Calculated properties

Compound  Symmetry  Case  Functional  Volume [Å³ per atom]
NiPdPtCo  Pm  (001) in-plane biaxial strain of +0.5%  EAM (force field)  12.9